Computed values

When orthorhombic Sc₃AsSe₂ (Immm) is calculated with r²SCAN (remark: 93% if the elements aren't told apart), the area fraction of the dominant facet family in the Wulff shape is 59 %.
We ran r²SCAN on orthorhombic SnTa₂O₆ (Pnma) and found that its area fraction of the dominant facet family in the Wulff shape is 29 %, its flatness of the equilibrium crystal habit is 1.22 and its particle sphericity from the Wulff construction is 0.87.
We ran r²SCAN on monoclinic Tl₂TaV₅O₁₆ (Pm) and found that its area fraction of the dominant facet family in the Wulff shape is 61 % and its elongation ratio of the Wulff shape is 1.08.
When KLi2TaSi4O12 (C2) is calculated with r²SCAN, the area fraction of the dominant facet family in the Wulff shape is 72 %.
We ran r2SCAN+rVV10 on rhombohedral Mg₃S₈ (R3̄) (remark: with most of the surface rearranged) and found that its area fraction of the dominant facet family in the Wulff shape is 52 % and its flatness of the equilibrium crystal habit is 1.
We ran r²SCAN on Cs2Ba3Mn2Mo3O20 (I-4) and found that its area fraction of the dominant facet family in the Wulff shape is 67 %, its flatness of the equilibrium crystal habit is 4.59, its elongation ratio of the Wulff shape is 1 and its nanoparticle formation energy (size 5 nm) is -2.234 eV/atom.
When monoclinic Cu₂HgSnTe₂S₂ (C2) is calculated with r2SCAN+rVV10 (remark: 27% if the elements aren't told apart), the area fraction of the dominant facet family in the Wulff shape is 19 %.
When rhombohedral lanthanum borate (LaBO₃) (R3̄c) is calculated with r²SCAN, the area fraction of the dominant facet family in the Wulff shape is 69 % and the elongation ratio of the Wulff shape is 1.
When tetragonal Ba₃B₁₂Se₂ (I4/mmm) is calculated with r²SCAN, the area fraction of the dominant facet family in the Wulff shape is 87 %, the flatness of the equilibrium crystal habit is 14.26, the elongation ratio of the Wulff shape is 1 and the particle sphericity from the Wulff construction is 0.37.
When orthorhombic Hf₃Si₄AsTe (Pmmn) is calculated with r²SCAN, the area fraction of the dominant facet family in the Wulff shape is 90 %.
We ran r2SCAN+rVV10 on monoclinic Cs₁₂Br₁₃ (C2/m) and found that its area fraction of the dominant facet family in the Wulff shape is 48 % and its elongation ratio of the Wulff shape is 1.12.
When Sc4C2SBr (P-6m2) is calculated with r²SCAN, the area fraction of the dominant facet family in the Wulff shape is 55 %, the elongation ratio of the Wulff shape is 1 and the nanoparticle formation energy (size 5 nm) is -1.249 eV/atom.
We ran r²SCAN on rhombohedral Sc₅Ta₂C₆Br (R3̄m) and found that its area fraction of the dominant facet family in the Wulff shape is 69 %, its elongation ratio of the Wulff shape is 1, its particle sphericity from the Wulff construction is 0.60 and its nanoparticle formation energy (size 5 nm) is -0.780 eV/atom.
We ran r²SCAN on UReB4 (P2/m) (remark: 42% if the elements aren't told apart) and found that its area fraction of the dominant facet family in the Wulff shape is 27 %.
When rhombohedral RbHf₄Zr₂N₇ (R3̄m) is calculated with r²SCAN, the area fraction of the dominant facet family in the Wulff shape is 73 %, the elongation ratio of the Wulff shape is 1 and the particle sphericity from the Wulff construction is 0.56.
When Rb2Lu2Ti3O10 (Pc) is calculated with r²SCAN, the area fraction of the dominant facet family in the Wulff shape is 77 %.
When cesium nitrate-I (Pa3̄) is calculated with GGA-PBEsol (remark: with most of the surface rearranged), the area fraction of the dominant facet family in the Wulff shape is 100 %, the flatness of the equilibrium crystal habit is 1, the elongation ratio of the Wulff shape is 1 and the particle sphericity from the Wulff construction is 0.90.
When triclinic Ni₈Zn₃GeSi₁₂ (P1) is calculated with r²SCAN (remark: 41% if the elements aren't told apart), the area fraction of the dominant facet family in the Wulff shape is 16 %.
When triclinic Na₂Ni₃O₇ (P1̄) is calculated with GGA-PBEsol, the area fraction of the dominant facet family in the Wulff shape is 31 %, the flatness of the equilibrium crystal habit is 1.77, the elongation ratio of the Wulff shape is 1.04 and the particle sphericity from the Wulff construction is 0.87.
We ran r²SCAN on monoclinic ordered Ge₀.₅Si₁.₅WO₇ (P2) and found that its area fraction of the dominant facet family in the Wulff shape is 76 %.
We ran r²SCAN on monoclinic Nb₃VO₁₀ (C2/c) and found that its area fraction of the dominant facet family in the Wulff shape is 39 %, its flatness of the equilibrium crystal habit is 2.11 and its particle sphericity from the Wulff construction is 0.79.
We ran r2SCAN+rVV10 on Hg5Cd41Te (P3) and found that its area fraction of the dominant facet family in the Wulff shape is 56 %, its elongation ratio of the Wulff shape is 1 and its particle sphericity from the Wulff construction is 0.77.
We ran r²SCAN on rhombohedral Ca₅In₂O₆ (R3̄m) and found that its area fraction of the dominant facet family in the Wulff shape is 77 %, its flatness of the equilibrium crystal habit is 7.05, its elongation ratio of the Wulff shape is 1 and its nanoparticle formation energy (size 5 nm) is -2.597 eV/atom.
We ran r2SCAN+rVV10 on trigonal RbNa₂Al₃Ti₆N₁₂ (P3̄m1) and found that its area fraction of the dominant facet family in the Wulff shape is 66 %, its elongation ratio of the Wulff shape is 1 and its nanoparticle formation energy (size 5 nm) is -1.353 eV/atom.